Computed values

According to hybrid DFT (HSE06), PNO (I212121) (-3% biaxial strain in the (010) plane, other dimensions held) has a computed lowest direct bandgap of 7.199 eV.

According to hybrid DFT (HSE06), BaSr₂As₂ (P-3m1) has a computed lowest direct bandgap of 2.152 eV.

According to TASK, W₂SnMoS₈ (P3m1) has a computed lowest direct bandgap of 1.286 eV.

According to hybrid DFT (HSE06), Bi₂Ti₄O₁₁ (C2/m) ((001) biaxial strain, ε = +2%) has a computed lowest direct bandgap of 3.938 eV, a strain energy per atom of 8.297 meV/atom and an average in-plane normal stress (+ tensile, − compressive) of 5.378 GPa.

According to DFT-PBEsol, MgCN₂ (P6₃/mmc) has a computed lowest direct bandgap of 3.924 eV.

At the DFT (r2SCAN) level, SrPbSn2O6 (R3) (+0.8% uniaxial strain along [0001]) shows a computed lowest direct bandgap of 3.217 eV.

According to HSEsol, Cu₂ZnSnSeTe₃ (Cm) ((001) biaxial strain, ε = +3%) (remark: doubtful) has a computed lowest direct bandgap of 0.415 eV.

According to r²SCAN+D4, Sr2SeS2 (C2/m) has a computed lowest direct bandgap of 1.607 eV.

At the hybrid DFT (HSE06) level, CrNiF6 (R-3) shows a computed lowest direct bandgap of 2.781 eV and a maximum site-projected spin moment of 1.816 μ_B.

According to hybrid DFT (HSE06), ordered Ga₀.₂₅In₀.₇₅As₀.₅P₀.₂₅Sb₀.₂₅ (Cm) has a computed lowest direct bandgap of 0.381 eV and a hole eff. mass (directional harmonic avg.) of 0.081 m_e.

At the hybrid DFT (HSE06) level, CaZnPb₂As₄ (I-4) shows a computed lowest direct bandgap of 0.206 eV.

At the DFT (LDA) level, CaAl2C2 (P-3m1) shows a computed lowest direct bandgap of 1.804 eV.